gaseous NO⁺, singlet, cation of: nitric oxide by ωB97X-D3(BJ) => nitrogen–oxygen distance 1.056 Å
transition state of the gas-phase oxygen transfer CuCl + N2O → CuOCl + N2, triplet-state reaction, step 2 out of 2 by ωB97X-D3(BJ) => N–O separation for the bond that undergoes scission in the reaction 1.51 Å, MBO of the N–O bond that breaks in the reaction 0.76, Cu–O distance (bond formed in the reaction) 1.80 Å, Cu-O Mayer bond order (bond formed by the reaction) 0.86
gaseous F3NO⁺, doublet, in loosely held pieces, cation of: trifluoramine oxide by ωB97X-D3(BJ) => nitrogen–oxygen distance 1.126 Å, minimum interatomic separation between N and F 1.297 Å
gaseous BrNO⁺, doublet, cation of: nitrosyl bromide by ωB97X-D3(BJ) => nitrogen–oxygen distance 1.071 Å, nitrogen–bromine distance 2.667 Å, Br-N-O bond angle 115 degrees
transition state of the gas-phase oxygen transfer Pt(CH3)2 + N2O → PtO(CH3)2 + N2, reaction path with 2S+1 = 1 by ωB97X-D3(BJ) => length of the breaking N–O bond 1.56 Å, MBO of the breaking N–O bond 0.65, Pt-O distance (forming bond) 1.96 Å, Mayer's bond order for the nascent platinum-oxygen bond 0.73
transition state of the gas-phase oxygen transfer Ru(C6H6) + N2O → RuO(C6H6) + N2, triplet-state reaction, step 2 out of 2 by ωB97X-D3(BJ) => N–O separation for the bond that undergoes scission in the reaction 1.55 Å, MBO of the N–O bond that breaks in the reaction 0.75, Ru–O distance (bond formed in the reaction) 1.98 Å, Ru-O Mayer bond order (bond formed by the reaction) 0.67
gaseous NO2⁻, singlet, anion of: nitrogen dioxide by ωB97X-D3(BJ) => center-to-ligand N-O separation 1.248 Å, O–N–O interatomic angle 117 degrees
transition state of the gas-phase oxygen transfer Ir(acac) + N2O → IrO(acac) + N2, triplet path; acac: acetylacetonate by ωB97X-D3(BJ) => length of the breaking N–O bond 1.22 Å, MBO of the breaking N–O bond 1.61, Ir-O distance (forming bond) 3.35 Å, Mayer's bond order for the nascent iridium-oxygen bond 0.09
the transition state of the gas-phase oxygen transfer Ir(acac)(CO)2 + N2O → IrO(acac)(CO)2 + N2, singlet path, step 2 of 2; acac: acetylacetonate by ωB97X-D3(BJ) => N–O separation for the bond that undergoes scission in the reaction 1.62 Å, MBO of the N–O bond that breaks in the reaction 0.58, Ir–O distance (bond formed in the reaction) 2.19 Å, Ir-O Mayer bond order (bond formed by the reaction) 0.53
transition state of the gas-phase oxygen transfer RhCl(PF3) + N2O → RhOCl(PF3) + N2, S = 1 pathway by ωB97X-D3(BJ) => length of the breaking N–O bond 1.26 Å, MBO of the breaking N–O bond 1.13, Rh-O distance (forming bond) 2.10 Å, Mayer's bond order for the nascent rhodium-oxygen bond 0.42
gaseous FNO⁺, doublet, in loosely held pieces, cation of: nitrosyl fluoride by ωB97X-D3(BJ) => nitrogen–oxygen distance 1.057 Å, nitrogen–fluorine distance 2.597 Å, F-N-O bond angle 108 degrees
reactant complex of the gas-phase oxygen transfer Ir(EtCp) + N2O → IrO(EtCp) + N2, triplet state by ωB97X-D3(BJ) => N–O separation for the bond that undergoes scission in the reaction 1.21 Å, MBO of the N–O bond that breaks in the reaction 1.68, Ir–O distance (bond formed in the reaction) 4.09 Å, Ir-O Mayer bond order (bond formed by the reaction) 0.08
transition state of the gas-phase oxygen transfer MoCl4 + N2O → MoOCl4 + N2, reaction path with 2S+1 = 1 by ωB97X-D3(BJ) (remark: spin-contaminated) => length of the breaking N–O bond 1.48 Å, MBO of the breaking N–O bond 0.71, Mo-O distance (forming bond) 1.94 Å, Mayer's bond order for the nascent molybdenum-oxygen bond 0.86